First-principles data

compound & space group & case & theory & remark & result \\
\hline
sapphire (aluminium oxide) & - & Si atom occupying an Al lattice site ($\mathrm{Si_{Al}}$), charge +1 & HSE06 hybrid DFT & - & interatomic separation r(Si-O) for the 3 O atoms closest to Si 1.76 Å; radial force constant k$_r$ between Si and each of its 3 nearest O neighbours 7.3 eV/Å²; silicon–oxygen separation for the 4th to 6th closest neighbouring oxygen atoms 1.87 Å; bond-stretching force constant k between Si and its 4th through 6th closest O atoms 1.3 eV/Å² \\
IGZO & R3m & Si atom occupying an In lattice site ($\mathrm{Si_{In}}$), ordered model, charge +1 & DFT (PBEsol) & its small supercell probably lowers the symmetry & interatomic separation r(Si-O) for the 2 O atoms closest to Si 1.87 Å; radial force constant k$_r$ between Si and each of its 2 nearest O neighbours 1.9 eV/Å²; d(Si–O) for the 3rd–5th nearest O atoms 1.88 Å; Si–O stretching force constant for the 3rd to 5th nearest O atoms 1.3 eV/Å²; separation between silicon and its 6th closest neighboring oxygen atom 1.90 Å; Si–O stretching force constant for the 6th nearest O atom 0.3 eV/Å² \\